DFT results

| Formula | Case | Functional | Remark | Longitudinal sound speed along c at open circuit [km/s] |
|---|---|---|---|---|
| wurtzite Al0.67Sc0.33N with Zn on 18.8% of the cation sites and compensating vacancies on 6.25% of the N sites | stress-free, one quasi-random Al23Sc16Zn9N45 cell | hybrid DFT (HSE06) | - | 7.43 |
| wurtzite ZnO alloyed with Be at 25% of the cation sites | (0001) film at +2% biaxial strain, one quasi-random Zn36Be12O48 cell | DFT (r2SCAN) | not checked against measurements | 6.75 |
| wurtzite AlN with Sc on 25% of the cation sites | (0001) film at +1% biaxial strain, one quasi-random Al36Sc12N48 cell | DFT-LDA | not checked against measurements | 8.92 |
| wurtzite ZnO with Na on 4.17% of the cation sites and B on 4.17% of the cation sites | stress-free, one quasi-random Zn44Na2B2O48 cell | hybrid DFT (HSE06) | not checked against measurements | 6.49 |
| wurtzite GaN alloyed with Y at 33.3% of the cation sites | stress-free, one quasi-random Ga32Y16N48 cell | hybrid DFT (HSE06) | not checked against measurements | 6.55 |
| wurtzite Al0.67Sc0.33N alloyed with La at 8.33% of the cation sites | stress-free, one quasi-random Al28Sc16La4N48 cell | DFT-LDA | - | 8.01 |
| wurtzite Al0.75Sc0.25N with C on 4.17% of the anion sites and O on 4.17% of the anion sites | stress-free, one quasi-random Al36Sc12C2N44O2 cell | r²SCAN+rVV10 | - | 9.23 |
| wurtzite ZnO alloyed with Ca at 4.17% of the cation sites | stress-free, one quasi-random Zn46Ca2O48 cell | DFT (r2SCAN) | not checked against measurements | 6.36 |
| vacancy-compensated Zn-doped wurtzite GaN (Zn on 6.25% of cation sites, vacancies on 2.08% of N sites) | stress-free, one quasi-random Ga45Zn3N47 cell | DFT (r2SCAN) | not checked against measurements | 7.91 |
| wurtzite GaN with La on 8.33% of the cation sites | (0001) film at -1% biaxial strain, one quasi-random Ga44La4N48 cell | DFT-LDA | not checked against measurements | 7.47 |
| wurtzite GaN alloyed with Y at 16.7% of the cation sites | (0001) film at +2% biaxial strain, one quasi-random Ga40Y8N48 cell | DFT (r2SCAN) | not checked against measurements | 6.98 |
| wurtzite GaN alloyed with Er at 4.17% of the cation sites | stress-free, one quasi-random Ga46Er2N48 cell | hybrid DFT (HSE06) | not checked against measurements | 7.74 |
| wurtzite GaN alloyed with Ca and Hf at 16.7% and 16.7% of the cation sites, respectively | stress-free, one quasi-random Ga32Ca8Hf8N48 cell | r²SCAN+rVV10 | not checked against measurements | 6.17 |
| wurtzite AlN alloyed with Be and Ge at 16.7% and 16.7% of the cation sites, respectively | stress-free, one quasi-random Al32Be8Ge8N48 cell | DFT (PBEsol) | - | 10.05 |
| vacancy-compensated Na-doped wurtzite Zn0.67Mg0.33O (Na on 4.17% of cation sites, vacancies on 2.08% of O sites) | stress-free, one quasi-random Zn30Mg16Na2O47 cell | DFT (r2SCAN) | not checked against measurements | 6.62 |
| wurtzite Al0.75Sc0.25N with 4.17% Be on the cation sublattice and 4.17% O on the anion sublattice | stress-free, one quasi-random Al34Sc12Be2N46O2 cell | DFT (PBEsol) | - | 8.98 |